First-principles data

bcc W Σ9 (114)[1-10] symmetric tilt grain boundary, Si diffusion by PBEsol (remark: the same calculation in r2SCAN missed its lab check) → energy of the substitutional Si above the most stable state of Si there 0.00 eV, energy of the pair of substitutional Si and a vacancy on W sites above the most stable state of Si there 1.79 eV, energy of the Si interstitial or interstitialcy above the most stable state of Si there 0.54 eV